- bare W(110), surface W atom (bonded to 10 W, and to 2 C of the adsorbate; 0.1 Å above the adsorbate-free surface's top heavy atom) beside intact adsorbed Ru(EtCp)2, coverage 0.88 per nm²: r2SCAN+rVV10 (remark: partly dissociated, with a bond stretched by over 18%) shortest bond length W-W 2.71 Å, longest bond length W-W 3.20 Å, shortest bond length W-C (to the adsorbate) 2.26 Å, longest bond length W-C (to the adsorbate) 2.52 Å